ωB97X-D3(BJ) predicts that the transition state of the gas-phase protolysis MoCp2Cl2 + HCOOH → Mo(HCOO)CpCl2 + CpH (S = 0 pathway) has an imaginary frequency magnitude of 1187 cm⁻¹ and a net charge of the first reactant fragment from Hirshfeld population analysis of 0.10 e.

DFT (r2SCAN) predicts that an O atom (bonded to 1 In, 1 Ga and 1 Zn; to 2 In and 1 Ga without the defect; 2.75 Å from the defect) at an O vacancy with two H 2.2 and 4.7 Å away (charge +2; as one H on metal and a hydroxyl; the missing O was bonded to 2 In, 1 Ga and 1 Zn; the metals nearest to the vacant site are Zn at 2.0 Å, Ga at 2.1 Å, In at 2.5 Å, In at 2.9 Å and Ga at 3.2 Å) in amorphous In-Ga-Zn oxide (In:Ga:Zn = 1:2:1) (remark: not checked against measurements; a learned potential made the glass; without the cell's charged background, about 0.2 eV higher per unit of positive charge; with the core hole its sign may differ) has an initial-state oxygen 1s core-electron binding energy minus its mean value in the film without defects of 0.47 eV and a ΔE_B(O 1s, initial state) with respect to the same site in the defect-free cell of 0.74 eV.